TlPd (space group Pmmm, no. 47), spin polarisation off by r²SCAN → volume 21.8 Å3/atom
CrAsS (space group Pca21, no. 29) by r²SCAN → magnetic moment 1.00 μB/atom